Simulation summary

formula & case & method & dipole moment [D] & mean Cu-N bond length [Å] & mean bridged Cu-Cu distance [Å] \\
\hline
gaseous Cu4(hmds)4 & from the crystal with space group P2/c, 2 formula units per primitive cell & rev-vdW-DF2 & 0.00 & 1.913 & 2.641 \\